Task: estimate the r2SCAN+rVV10 result for K2TcI6 [P21/c].
Answer: total magnetic moment per atom 0.00 μB/atom

Q: What does GGA-PBE give for YOs3Si2 [P6/mmm]?
A: The total magnetic moment per atom is 0.00 μB/atom.

Task: estimate the r2SCAN, of the electrons alone result for SrHfO3 [Pnma].
Answer: refractive index (RI) 2.020 and birefringence 0.009

Task: estimate the DD-r2SCANH with spin-orbit coupling result for Cs2CaBr4 [I4/mmm].
Answer: calculated band gap 7.33 eV

Q: What does r2SCAN+D4 give for C5H10N2S2 [C2/c]?
A: The total magnetic moment per atom is 0.00 μB/atom.

Task: estimate the r2SCAN+rVV10 result for Cs4MgP2 [R-3m].
Answer: ΔEf -0.47 eV atom⁻¹

Task: estimate the GGA-PBE result for Ta3IrB6 [Amm2].
Answer: ΔEf -0.58 eV atom⁻¹

Q: What does r2SCAN+U give for AgUF6 [P4_2/mcm]?
A: The ΔEf is -3.13 eV atom⁻¹.

Task: estimate the PBEsol+DMFT at 600 K, paramagnetic result for SrVHO2 [P4/mmm] (double counting: following, kelvin: 600).
Answer: DMFT spectral gap in the paramagnetic state 0.0 eV, mass renormalisation factor within DMFT 5.4, γ_DMFT per f.u. 29.3 mJ/(mol K²), maximum persistent local moment μ_loc (one Cartesian component, paramagnetic DMFT) 1.8 μ_B and max. local √⟨m_z²⟩ (DMFT) 2.19 μ_B

In experiments on PbSiO3 (phase not stated), the density is 6.49 g/cm³ (298 K).
Task: estimate the r²SCAN result for PbSiO3 [P2_12_12_1].
Answer: density 5.95 g/cm3, energy above the convex hull of competing phases 26 meV per atom and cohesive energy of the solid 5.55 eV atom⁻¹

Q: What does the learned potential PET-MAD give for CsCl-type TlI?
A: The energy above the crystal of the lowest-lying other structure found after optimizing both solely with an ML potential is -9 meV per atom.

Task: estimate the r2SCAN+rVV10 result for TlAgHgTe2 [Pnma].
Answer: incompressibility 33 GPa

Task: estimate the LAK result for Li7P5 [R3m].
Answer: average volume per atom 16.9 Å3/atom

Q: What does GGA-PBEsol give for KAl2H7 [P4/mmm]?
A: The average volume per atom is 11.0 Å3/atom.

Task: estimate the r²SCAN result for SrEu3O4 [Pm-3m].
Answer: ΔEf -3.00 eV atom⁻¹

Task: estimate the r²SCAN result for LaTa2Si2C [P4/mmm].
Answer: total magnetic moment per atom 0.00 μB/atom